Simulation summary

CdTiCo6C2 [P4/mmm]; MACE-MPA-0 (machine-learned potential) (remark: without LO-TO splitting); maximum zone-center phonon frequency (no LO-TO splitting) 610 cm⁻¹
titanium tribromide (TiBr3), 2D sheet; WC; E_vac − EF 4.97 eV
Cu6Ir3Pt [P-6m2], +1.2% biaxial strain in the (0001) plane; PBEsol (remark: doubtful); total energy per atom referenced to zero strain 5.183 meV/atom
AlW3 [R-3m]; PBE (remark: doubtful: it includes the strain energy of another functional's geometry); E_f 0.18 eV per atom
Si2C3 [I-4m2], +2.4% strain along [001], no Poisson relaxation; LDA; calculated lowest direct band-gap energy E_dir 1.658 eV
potassium hexachlorostannate(IV) (K2SnCl6) [Fm-3m], at 1 GPa; LDA (VWN); effective mass of electrons 0.38 m_0
L12 Fe3Pt [Pm-3m], at 12 GPa; PBE (remark: without LO-TO splitting); maximum zone-center phonon frequency (no LO-TO splitting) 302 cm⁻¹
wurtzite aluminium phosphide [P63mc]; PET-MAD-S 1.6+D3(BJ) (machine-learned potential); lowest optical-branch frequency at the BZ center (negative for an imaginary mode) 112.2 cm⁻¹
Ni3TeO6 [R3], -3% biaxial strain in the (0001) plane; MACE-MPA-0 (machine-learned potential); total energy per atom referenced to zero strain 21.92 meV/atom; average in-plane stress (σxx + σyy)/2 (tensile > 0) -11.40 GPa
InGa2PBi2 [I-4m2]; PBE (remark: doubtful: it includes the strain energy of another functional's geometry); E_f -0.01 eV per atom
YIn2N3 [C2/c], (001) in-plane biaxial strain of -4.5%; PBEsol (remark: doubtful); hole conductivity effective mass (directional harmonic mean) 0.675 m_0
YScAl2N4 [Pmm2]; PBEsol0; calculated band gap 2.48 eV
Nb2O5 [Pmmn], on the lattice of V2O5; PBE; calculated band gap 2.33 eV; vs experimental value: unstrained Nb2O5 (amorphous): band gap 3.4 eV
HfTi3AlN3 [P-3m1], -0.5% strain applied along the [0001] axis; PBE; total energy per atom referenced to zero strain 0.282 meV/atom; uniaxial normal stress (compression negative) -1.534 GPa
chalcopyrite copper gallium disulfide [I-42d]; LDA; calculated lowest direct band-gap energy E_dir 0.437 eV; vs experimental value: band gap 2.5 eV (chalcopyrite, 298 K, direct)
Ca2FeP2O8 [C2/m]; PBE+U; cell volume per atom 13.6 Å³ per atom